Calculated properties

| formula | space group | system | observed | method | remark | calculated band-gap energy [eV] |
|---|---|---|---|---|---|---|
| CsRbAuCl | F$\bar{4}$3m | - | - | DFT-LDA | - | 3.10 |
| Pb$_{2}$MgSnSe$_{4}$ | P2/m | - | - | HISS | - | 0.27 |
| MgInAlO$_{4}$ | R3m | - | - | vdW-DF-cx | - | 2.44 |
| In$_{6}$S$_{2}$Se$_{2}$Te$_{5}$ | C2/m | keeping the Sb$_{6}$S$_{2}$Se$_{2}$Te$_{5}$ lattice | - | vdW-DF-cx | - | 0.00 |
| NaZr2SbTe2 | R-3m | - | - | hybrid DFT (HSE06) | - | 0.00 |
| VAu$_{2}$ | Cmcm | - | - | DFT (r2SCAN) | - | 0.00 |
| CsNbO3 | R3m | on the lattice of TlNbO3 | - | hybrid DFT (HSE06) | - | 4.23 |
| MgZr2N | C2/m | - | - | HISS | doubtful | 0.00 |
| Nb$_{4}$VCrC$_{2}$N$_{4}$ | Cm | - | - | HISS | - | 0.00 |
| NiAs-type BaO | - | uniaxially strained by +1.2% along [1$\bar{1}$00] | unstrained BaO (rocksalt, Fm-3m): band gap 4.0 eV | hybrid DFT (HSE06) | - | 3.79 |
| NaO$_{3}$ | P2$_{1}$ | uniaxially strained by -0.5% along [001] | - | hybrid DFT (HSE06) | doubtful: it relaxed to a cell whose proportions differ from the given one's by over 8% | 0.00 |
| Mg$_{2}$RhAl$_{3}$ | P6$_{3}$/mmc | - | - | HISS+SOC | - | 0.00 |
| 3R-WS$_{2}$ | - | - | optical gap 2.07 eV (3R) | HSE06+D3 | - | 1.72 |
| TiPt6Pd | P4/mmm | at 10 GPa | - | hybrid DFT (HSE06) | - | 0.00 |
| ZrTa$_{3}$Ga$_{2}$ | Fmm2 | - | - | HISS | - | 0.00 |
| W$_{2}$NbB$_{2}$ | P4/mbm | - | - | DFT-LDA | - | 0.00 |